Calculated properties

At the rev-vdW-DF2 level, a bilayer of α-In2Se3-type Al2Se3 (fourfold side down) on α-In2Se3-type Al2Se3 (fourfold side up) in AcBbA AcCbA stacking (bottom-up stacking notation, uppercase anions) (remark: not checked against measurements; sensitive to the choice of valence shells) shows an energy relative to AcBbA BaAcB stacking of 66.25 meV per unit cell and an interlayer separation measured between the facing planes of atoms of 3.897 angstrom. At the rev-vdW-DF2 in Quantum ESPRESSO on VASP's geometries level, a bilayer of α-In2Se3-type Al2Te3 (fourfold side down) on α-In2Se3-type Al2Te3 (fourfold side up) midway between AcBbA BaAcB and AcBbA CbBaC stacking (bottom-up stacking notation, uppercase anions) (remark: not checked against measurements; sensitive to the choice of valence shells) shows an energy relative to AcBbA BaAcB stacking of 14.90 meV per unit cell.